Zr2NbVN4 (space group No. 156) / MS-B86bl (remark: doubtful: the average over energy may be far from the value at the Fermi level itself, and can even change the other way) / average DOS within approximately ±0.2 eV of the Fermi level: 0.390 states/eV per atom
Ba3Eu3Ca2Mg4 (space group No. 139) / DFT-PBEsol (remark: not the ground state) / volume: 38.4 Å³/atom
KAgAsCl6 (space group C2) / DFT (r2SCAN) (remark: without LO-TO splitting) / highest-frequency Γ mode without LO–TO splitting: 299 cm⁻¹
NbNiPt2 (space group Pmmn) / N12 / volume: 14.3 Å³/atom
SrAgGa2Sn (space group Imm2) / hybrid DFT (HSE06) / average DOS within approximately ±0.2 eV of the Fermi level: 0.297 states/eV per atom
Mg2ScPd2 (space group No. 12), +0.8% uniaxial deformation along [001] / DFT (r2SCAN) / volume: 17.6 Å³/atom
PbSnS2 (space group No. 166), (0001) plane strained biaxially by +1.5%, remaining dimensions unchanged / CHGNet 0.3.0 (machine-learned potential) / strain energy per atom: 3.533 meV atom⁻¹ / average in-plane stress (tensile positive): 1.406 GPa
Cd3Zn3S4Se2 (space group No. 156) / hybrid DFT (HSE06) / electron effective mass m*: 0.16 m₀